CaZnSiGeN4 in I-4, ε_biax = +2% in the (001) plane; DFT (PBEsol); E_strained − E_unstrained: 3.108 meV atom⁻¹; mean in-plane stress σ_∥ (positive = tensile): 2.104 GPa
BaScAgSe3 in P2_1/m, ε_biax = +0.8% in the (001) plane; PET-OMat-S (machine-learned potential); E_strained − E_unstrained: 0.661 meV atom⁻¹; mean in-plane stress σ_∥ (positive = tensile): 0.500 GPa
ordered Hf0.5Ti1.5CN in Pmmm, +1% biaxial strain in (001), no Poisson relaxation; GFN1-xTB (tight binding); E_strained − E_unstrained: 3.712 meV atom⁻¹; mean in-plane stress σ_∥ (positive = tensile): 5.000 GPa
BaLa2Nb2O9 in I4/mmm, +0.5% uniaxial strain along [100]; DFT (PBEsol); E_strained − E_unstrained: 0.252 meV atom⁻¹; applied uniaxial stress (σ > 0 for tension): 1.309 GPa